Simulation summary

crystal	symmetry	theory	density of states within about 0.2 eV of the Fermi level [states/eV per atom]
AgCuIn2	Amm2	rev-vdW-DF2	0.297
trigonal WTaCSe$_{2}$	P3m1	DFT (LDA)	0.323